Simulation summary

According to DD-RSH-CAM, S on O's site in HfO2 (space group Pca21) (on the 4a site with 3 Hf + 1 O neighbours at a mean 2.21 Å) (remark: an unsure finite-size correction) has a transition level above valence band (+6/+2) of 2.15 eV and a transition level below conduction band (+6/+2) of 4.97 eV.

According to DFT-HSE06, Ni incorporated on the Mo sublattice in rhombohedral MoS₂ (remark: less sure for a partly filled d or f shell; a charge may not be stable; this method missed its lab check) has a transition level above valence band (-1/-2) of 1.02 eV and a transition level below conduction band (-1/-2) of 0.28 eV.

At the DFT-r2SCAN level, Mn incorporated on the Sn sublattice in rutile O₂Sn (net spin 3 μB at charge 0 and 4 μB at charge -1) (remark: one charge would lose its carrier to a band; this method missed its lab check) shows a transition level above valence band (0/-1) of 2.14 eV and a transition level below conduction band (0/-1) of -0.36 eV.

According to DD-RSH-CAM, Cr incorporated on the Cd sublattice in CdMg₃Te₄ (space group P-43m, no. 215) (an ordered alloy) (remark: spin-orbit coupling matters here, and is left out; less sure for a partly filled d or f shell; this method missed its lab check) has a transition level above valence band (0/-1) of 2.51 eV and a transition level below conduction band (0/-1) of 0.84 eV.

At the DD-r²SCAN level, C incorporated on the B sublattice paired with C incorporated on the B sublattice in BN (space group F-43m, no. 216) (in its lowest form at each charge) (remark: not checked against measurements) shows a transition level above valence band (+1/0) of 4.60 eV, a pressure coefficient of the transition level's height above the valence band (+1/0) of 16 meV/GPa and a pressure coefficient of the transition level's depth below the conduction band (+1/0) of -12 meV/GPa.

At the DD-r²SCAN level, a nitrogen–aluminum divacancy in wurtzite AlN (net spin 0 μB at charge 0 and 1 μB at charge -1) shows a transition level above valence band (0/-1) of 2.85 eV and a transition level below conduction band (0/-1) of 3.80 eV.

According to G₀W₀@r²SCAN + r²SCAN+rVV10 relaxation energies, vanadium (V, which isn't a vacancy) on Hf's site in 1T-HfS2 (space group P-3m1) (remark: less sure for a partly filled d or f shell; a doubtful quasiparticle; not converged with the cell's size; not checked against measurements) has a transition level above valence band (+1/0) of 0.47 eV.

According to DD-RSH-CAM, a Fe interstitial defect in MgSe₂Zn (space group P-4m2, no. 115) (an ordered alloy) (remark: a lower state may be missing; less sure for a partly filled d or f shell; this method missed its lab check) has a transition level above valence band (+2/+1) of 2.61 eV and a transition level below conduction band (+2/+1) of 1.14 eV.

According to DD-r²SCAN, O incorporated on the Sb sublattice in zinc-blende GaSb (space group F-43m, no. 216) (net spin 1 μB at charge 0 and 0 μB at charge -1, in a metastable form at charge -1) (remark: one charge is never the lowest (negative U)) has a transition level above valence band (0/-1) of 0.50 eV and a transition level below conduction band (0/-1) of 0.20 eV.

At the DD-PBE0 on r²SCAN geometries level, an extra Sb atom in hydrogenated amorphous silicon carbide (SiC:H) with 42% H (mean over cells' lowest sites) (remark: not checked against measurements; the glass is a bond-switching model) shows a transition level above valence band (+1/0) of 1.50 eV and a transition level above valence band (0/-1) of 2.67 eV.

According to DFT-r2SCAN, Sc on Mg's site next to Ti on Mg's site in MgO (space group Fm-3m) (in its lowest form at each charge) (remark: not checked against measurements) has a transition level above valence band (+1/0) of 4.72 eV, a pressure coefficient of the transition level's height above the valence band (+1/0) of 8 meV/GPa and a pressure coefficient of the transition level's depth below the conduction band (+1/0) of 54 meV/GPa.

According to DFT-HSE06, Ca on Ga's site next to a vacancy of O in beta-Ga2O3 (space group C2/m) (in its lowest form at each charge) (remark: its two charges lie on unlike sites or axes; not checked against measurements) has a transition level above valence band (+1/-1) of 3.03 eV, a pressure coefficient of the transition level's height above the valence band (+1/-1) of -10 meV/GPa and a pressure coefficient of the transition level's depth below the conduction band (+1/-1) of 56 meV/GPa.